Simulation summary

BiO$_{2}$ in Pna2$_{1}$ was studied in r2SCAN meta-GGA, where its density equals 9.00 g/cm³, its energy above competing phases equals 0 meV/atom and its cohesive energy equals 3.75 eV/atom.
stage-1 CsC$_{8}$ (rich: Cs) was studied in r2SCAN+rVV10, where its surface energy of the lowest termination of the easiest face where Cs is richest equals 0.24 J/m² and its work function of the lowest termination of the easiest face where Cs is richest equals 2.36 eV.
Within r2SCAN meta-GGA, Li$_{2}$Hg in P6/mmm is found to have a volume of 17.1 Å³/atom.
Hf$_{5}$Ta$_{3}$W$_{4}$C$_{12}$ in C2/m was studied in r2SCAN meta-GGA, where its shear modulus equals 223 GPa and its Young's modulus equals 543 GPa.
TbErBr$_{3}$ in Pbam was studied in r2SCAN+rVV10, where its density equals 5.52 g/cm³ and its energy above competing phases equals 24 meV/atom.
Sr$_{5}$Ge$_{2}$Po$_{2}$ in Cmce was studied in r2SCAN meta-GGA, where its magnetic moment equals 0.00 μB/atom.
Within HSE06 hybrid DFT, La$_{2}$ZnO$_{4}$ in I4/mmm is found to have a volume of 14.6 Å³/atom.
Within HSE06 hybrid DFT, TaMnFeSi in F$\bar{4}$3m is found to have a calculated least direct gap of 1.74 eV and a calculated band gap with spin-orbit coupling of 1.20 eV.
Within r2SCAN meta-GGA, Rb$_{4}$Hf$_{4}$SnO$_{12}$ in P$\bar{3}$m1 is found to have a volume of 14.5 Å³/atom.
MnSbF$_{9}$ in P$\bar{3}$ was studied in HSE06 hybrid DFT, where its calculated band gap equals 4.85 eV.
Within r2SCAN meta-GGA, the (11$\bar{2}$2) facet of LaP in P6$_{3}$/mmc is found to have a surface energy of 1.03 J/m2.
A neutral N vacancy in TiB$_{4}$O$_{2}$N$_{4}$ in P$\bar{1}$ was studied in r2SCAN meta-GGA, where its change of the net moment by a vacancy equals 0.00 μB.